Simulation summary

Crystal & Symmetry & System & Theory & Remark & Result \\
\hline
MgCd4Se5 & I-4 & holes & HSE06 + spin-orbit coupling & - & Seebeck coefficient at 900 K and a carrier concentration of 1e+18 cm⁻³ 684 uV/K; Seebeck coefficient at 900 K and a carrier concentration of 1e+19 cm⁻³ 486 uV/K; Seebeck coefficient at 900 K and a carrier concentration of 1e+20 cm⁻³ 293 uV/K; Seebeck coefficient at 900 K and a carrier concentration of 1e+21 cm⁻³ 127 uV/K \\
barium lutetium telluride (BaLu$_2$Te$_4$) & Pnma, No. 62 & calculated at 600 K & r2SCAN+rVV10 & - & upper cut-off frequency enclosing 50% of the integrated spectral thermal conductivity κ(ω) 32 cm⁻¹; upper cut-off frequency enclosing 90% of the integrated spectral thermal conductivity κ(ω) 77 cm⁻¹ \\
Ba2AuN & R-3m & - & r2SCAN+rVV10 & - & square root of the c-axis mean-square displacement (MSD) of Ba at 298 K 0.151 angstrom; root mean square atomic displacement (Ba, ⊥ c, 298 K) 0.122 angstrom; square root of the c-axis mean-square displacement (MSD) of Au at 298 K 0.117 angstrom; root mean square atomic displacement (Au, ⊥ c, 298 K) 0.268 angstrom; square root of the c-axis mean-square displacement (MSD) of N at 298 K 0.173 angstrom; root mean square atomic displacement (N, ⊥ c, 298 K) 0.130 angstrom \\
FePTe & P2$_1$/c, No. 14 & positive charge carriers (holes) & r2SCAN + spin-orbit coupling & The undoped crystal's own electrons and holes change the coefficient by 10 μV/K or more up to 10¹⁹ per cm³ at 900 K, and the second set's often at heavier doping and lower temperature too. Those values, of which some even have their sign reversed, hang on the gap, and on giving electrons and holes the same relaxation time. r2SCAN usually makes a gap too narrow & Seebeck coefficient at 300 K and a carrier concentration of 1e+18 cm⁻³ 685 uV/K; Seebeck coefficient at 300 K and a carrier concentration of 1e+19 cm⁻³ 488 uV/K; Seebeck coefficient at 300 K and a carrier concentration of 1e+20 cm⁻³ 304 uV/K; Seebeck coefficient at 300 K and a carrier concentration of 1e+21 cm⁻³ 151 uV/K \\